DFT results

crystal & space group & system & theory & remark & result \\
\hline
NbRu3Ge2 & P4/mmm & - & HSE06 hybrid DFT & - & density of states within about 0.4 eV of the Fermi level 0.450 states/eV per atom \\
trigonal Mg3Y3Au2Cu & P31m & - & SOGGA11 & - & density of states within about 0.4 eV of the Fermi level 0.798 states/eV per atom \\
tetragonal Mg3Ag4Al & I4/mmm & substitutional gold impurity at the magnesium site (Au_{Mg}) (14-fold site), 16.7% Au substitution & SOGGA & - & density of states within about 0.4 eV of the Fermi level 0.272 states/eV per atom \\
tetragonal MgLa2Si2 & P4/mbm & - & WC & - & density of states within about 0.4 eV of the Fermi level 0.458 states/eV per atom \\
triclinic MgPd3P & P-1 & neutral antisite phosphorus on the palladium sublattice (P_{Pd}) (site 1 of 3), 30 atoms per supercell & optPBE-vdW & - & density of states within about 0.4 eV of the Fermi level 0.396 states/eV per atom \\
Mn2Au4Pd3 & C2/m & - & r2SCAN+rVV10 & not the ground state & density of states within about 0.4 eV of the Fermi level 0.370 states/eV per atom; spin polarisation near the Fermi level -21.26 %; largest spin moment on one atom 4.321 μB \\
TiSe2 & P63/mmc & - & LDA+SOC & - & density of states within about 0.4 eV of the Fermi level 0.515 states/eV per atom \\
SrMgRh4 & F-43m & neutral O interstitial, 24-atom cell & r2SCAN+D3(BJ)-ATM & - & density of states within about 0.4 eV of the Fermi level 0.929 states/eV per atom \\
monoclinic YSc2InN & P2/m & - & DFT (PBEsol) & - & density of states within about 0.4 eV of the Fermi level 0.464 states/eV per atom \\
tetragonal Ca6MoO8 & I4/mmm & - & PBEsol+SOC & - & density of states within about 0.4 eV of the Fermi level 0.254 states/eV per atom; largest spin moment on one atom 1.479 μB; largest orbital moment on one atom, in size 0.162 μB \\
rhombohedral Ni3GaB & R-3m & - & HSE06 hybrid DFT & - & density of states within about 0.4 eV of the Fermi level 0.368 states/eV per atom \\
ZrW4O12 & I4/mmm & Mo substituting for W, 1 in 8 & vdW-DF2 & - & density of states within about 0.4 eV of the Fermi level 0.342 states/eV per atom \\